## Si: silicon with 1 B and 3 N added, and 3 Si removed, structure 5ef66b
PBEsol results
energy change from the start: 0.45 eV